DFT results

Within DFT-PBEsol, Ir substituting for Co (12-fold site) in Co2Al5 [P63/mmc] (1 in 8) is found to have a substitution energy of -0.9 eV.
Bi substituting for Ge (site 1 of 3) in Ge5Si7 [P2] (1 in 10) was studied in PET-OMat-S (machine-learned potential), where its substitution energy equals 1.4 eV.
Lead incorporated on the silver sublattice (PbAg) in orthorhombic intermetallic Ba₅Ag₂Sn [Fmmm] (substituted fraction x = 1/8) was studied in DFT (LDA) (remark: doubtful: it includes the strain energy of another functional's geometry), where its substitution energy equals -1.0 eV.
Within hybrid DFT (HSE06), titanium incorporated on the copper sublattice (TiCu) in L10 AuCu [P4/mmm] (substituted fraction x = 1/16) is found to have a substitution energy of -0.4 eV.
Cd substituting for Li in RbLiZnO2 [I-4m2] (1 in 5) was studied in PET-OMat-S (machine-learned potential), where its substitution energy equals 3.9 eV.
Within PET-OMat-S (machine-learned potential), tellurium incorporated on the arsenic sublattice (TeAs) (next to 1 Ga and 3 In) in triclinic In₆GaAs₃Sb₄ [P1] (substituted fraction x = 1/6) is found to have a substitution energy of -0.2 eV.
Ta substituting for Sn in pyrite-type SnO2 [Pa-3] (1 in 8) was studied in DFT (r2SCAN), where its substitution energy equals -2.8 eV.
Within optB88-vdW, germanium incorporated on the tellurium sublattice (GeTe) in moncheite (platinum ditelluride) (substituted fraction x = 1/18) (remark: doubtful: it includes the strain energy of another functional's geometry) is found to have a substitution energy of 0.2 eV.